| compound | space group | case | theory | remark | result | experimental value |
|---|---|---|---|---|---|---|
| IrAsS | Pbca | - | HSE06, on the structure from r²SCAN+rVV10 | - | ion-clamped dielectric constant from the HSE06 hybrid functional 12.55 | - |
| tungsten diselenide | P-6m2 | carriers: electrons | PBEsol, with HSE06's band energies | - | μn from full matrix elements, maximum over axes 840 cm²/(V s); basal-plane electron mobility (tetragonal, trigonal or hexagonal crystal) 810 cm²/(V s); electron mobility along the c axis of a tetragonal, trigonal or hexagonal crystal 840 cm²/(V s); n-type weighted mobility 890 cm²/(V s); electron momentum scattering time 230 fs; magnitude of the Seebeck coefficient at an electron concentration of 10¹⁸ cm⁻³ in that model 440 uV/K | - |
| Co2NiGaGe2 | Cmmm | spin-orbit: if heavy | r2SCAN | - | 300 K resistivity of 8-nm-wide square nanowires from r2SCAN, corrected for spin-orbit interaction where applicable 4.9 μΩ cm | - |
| Sc2SbTe(110) surface | P4/mmm | - | r²SCAN+rVV10 | - | surface energy σ 0.63 J/m^2 | - |
| Ba4SrSn5O15 | P4/mmm | - | r²SCAN+rVV10 | - | total magnetic moment per atom 0.00 Bohr magnetons per atom | - |
| silver nitrate | P212121 | - | HSE06+D3 | - | highest zone-centre vibrational wavenumber from HSE06, excluding the LO shift 1502 cm^-1; HSE06-calculated ratio of the strongest infrared line's strength to the summed strength of all lines 48 %; HSE06 IIR of the most intense line 1104 km/mol per formula unit; volume-normalized sum of all IR mode intensities calculated with HSE06 34.38 km/mol per Å³; ν (strongest IR line, HSE06) 1424 cm^-1 | - |
| Al2WSiON4 | P3m1 | - | r²SCAN+rVV10 | - | lattice contribution to the thermal conductivity along a at 300 K (Boltzmann transport, r2SCAN functional) 178.83 W/mK; b-axis lattice thermal conductivity at 300 K from the Boltzmann transport equation with r2SCAN 178.83 W/mK; κL along c at 300 K (r2SCAN-BTE) 4.35 W/mK; phonon MFP at 50% of cumulative κL at 300 K from the Boltzmann transport equation with r2SCAN 127.9 nm; average lattice thermal conductivity κL at 300 K without isotope scattering (Boltzmann transport equation, r2SCAN) 125.50 W/mK; four-phonon contribution to the total scattering rate of heat-carrying phonons at 300 K (BTE, r2SCAN) 1.3 % | - |
| Pt5Ga3 | Cmmm | - | r2SCAN | - | total magnetic moment per atom 0.00 Bohr magnetons per atom | - |
| gadolinia | R-3c | temperature: 300 | Boltzmann equation in PET-OMat, on a structure that the potential relaxed and DFT didn't | - | average lattice thermal conductivity at 300 K from the Boltzmann transport equation with a machine-learned potential 8.33 W/mK; MLIP-BTE lattice thermal conductivity κL in the best-conducting direction at 300 K 8.61 W/mK; lattice contribution to the thermal conductivity at 300 K, minimized over direction (Boltzmann equation, ML interatomic potential) 7.78 W/mK; ratio of κL along the most conductive direction to that along the least conductive at 300 K (Boltzmann transport, ML interatomic potential) 1.11; mean phonon thermal conductivity κph at 300 K for isotopically pure material (Boltzmann transport, machine-learned force field) 8.38 W/mK; avg. phonon linewidth/frequency (300 K, BTE, ML potential) 2.44 % | Gd2O3 (Ia-3): thermal conductivity = 0.1 W/(cm K) |
| HgCdTe2 | I-42d | - | r2SCAN | - | atomic volume 35.4 Å³/atom | - |
| AuScO2 | R-3m | - | r2SCAN | - | total magnetic moment per atom 0.00 Bohr magnetons per atom | - |
| calcium pyroniobate | Pna21 | - | r2SCAN | - | εs 81.4 | Ca2Nb2O7 (monoclinic, P21): static permittivity = 45 (constant strain, 33 component) |
| LiZnSn | F-43m | - | r2SCAN | - | minimum plasma frequency over polarization directions 6.90 eV; plasma frequency anisotropy ωp,mid/ωp,max along the principal axes 1; solar absorption efficiency of a flat surface 29 %; visible light transmission (VLT) at 10 nm film thickness 79 %; −Re(ε)/Im(ε) at a wavelength of 633 nm 2.89; reflectance at 633 nm 81 % | - |
| ScAsS3 | Cmc21 | - | HSE06 | - | calculated smallest valence-to-conduction band separation at the same k-point 2.12 eV | - |
| PdF2-type NiF2 | Pa-3 | - | r2SCAN | - | largest site-resolved magnetic moment 1.72 μ_B; μ0M 0.00 T; lowest energy among non-FM spin configurations, referenced to FM -17 meV per magnetic atom | NiF2 (rutile, P42/mnm): ordered moment = 2 μB (for Ni) |
| AsTe2 | P21/c | - | r²SCAN+rVV10 | - | shear modulus G 11 GPa; Young modulus 29 GPa | - |
| SrMn2Bi2 | P-3m1 | - | HSE06 | - | ΔEf -0.55 eV per atom | - |
| Ga4O3(AsO4)2 | P1 | - | r²SCAN+D4 | - | density 4.36 g/cc; signed distance to the hull of all other phases (positive above) 64 meV/atom | - |
| V11ReSi4 | I-42m | - | r2SCAN | - | signed distance to the hull of all other phases (positive above) 2 meV/atom; D(EF) 1.17 per eV per atom | - |
| K2NiP2 | Cmcm | - | r2SCAN | - | shear modulus G 16 GPa; Young modulus 40 GPa | - |
| copper metaborate | I-42d | - | r2SCAN | the magnetic order is undecided | largest site-resolved magnetic moment 0.70 μ_B; μ0M 0.13 T; lowest energy among non-FM spin configurations, referenced to FM -4 meV per magnetic atom | - |
| Bi2TeS2 | Pnma | - | Meep, on r²SCAN with the gap of HSE06 | - | polarization extinction ratio (PER) of the wire grid at 365 nm 47.7 dB; wire-grid polarizer transmittance at 365 nm 60 % | - |
| AuAlO2 | P63/mmc | temperature: 300 | Boltzmann equation in PET-MAD, on a structure that the potential relaxed and DFT didn't | - | average lattice thermal conductivity at 300 K from the Boltzmann transport equation with a machine-learned potential 43.01 W/mK; MLIP-BTE lattice thermal conductivity κL in the best-conducting direction at 300 K 43.58 W/mK; lattice contribution to the thermal conductivity at 300 K, minimized over direction (Boltzmann equation, ML interatomic potential) 41.88 W/mK; ratio of κL along the most conductive direction to that along the least conductive at 300 K (Boltzmann transport, ML interatomic potential) 1.04; mean phonon thermal conductivity κph at 300 K for isotopically pure material (Boltzmann transport, machine-learned force field) 43.05 W/mK; avg. phonon linewidth/frequency (300 K, BTE, ML potential) 0.76 % | - |
| GdYAl2O6(211) surface | Pmn21 | - | r2SCAN | - | surface energy σ 1.64 J/m^2 | - |
| Cs2RbGaOS2 | P21/c | - | DD-r²SCANH with spin-orbit coupling | - | calculated VBM–CBM gap 4.88 eV | - |
| WMoTc2(331) surface | Fm-3m | - | r2SCAN | - | work function 4.45 eV | - |
| Dy2Fe12As7 | P-6 | - | r2SCAN | 4f moments left out; the magnetic order is undecided | largest site-resolved magnetic moment 3.11 μ_B; μ0M 0.00 T; absolute spin polarisation at the Fermi level 0.00 %; lowest energy among non-FM spin configurations, referenced to FM -40 meV per magnetic atom | - |
| TiGe7O16 | P2 | - | HSE06 | - | HSE06 lattice thermal conductivity in the a direction at 300 K from the phonon BTE 19.03 W/mK; bb component of the lattice thermal conductivity tensor at 300 K (BTE with HSE06 force constants) 16.25 W/mK; phonon thermal conductivity along c at 300 K from Boltzmann transport calculations with the HSE06 hybrid functional 20.61 W/mK; phonon mean free path at 50% cumulative lattice thermal conductivity at 300 K (BTE, HSE06) 87.2 nm; HSE06-BTE average κ_lat at 300 K with no isotope scattering 19.09 W/mK; fractional four-phonon scattering rate Γ4/Γ_tot of heat-carrying phonons at 300 K from the HSE06 Boltzmann transport equation (BTE) 2.0 % | - |
| Ta4MoReN4 | Cmmm | - | r2SCAN | - | compression modulus 345 GPa | - |
| γ-ferric oxyhydroxide(100) surface | Cmc21 | - | r²SCAN+U+rVV10 | - | surface energy σ 1.58 J/m^2 | FeO(OH) (lepidocrocite (γ), Cmcm): mean surface energy = 0.62 J/m² (surface enthalpy, unhydrated surface) |
| Ir2Si3Te3(10-14) surface | R-3 | - | r²SCAN+rVV10 | - | surface energy σ 1.25 J/m^2 | - |
| BaLaOF3 | P4/nmm | - | r2SCAN | - | total magnetic moment per atom 0.00 Bohr magnetons per atom | - |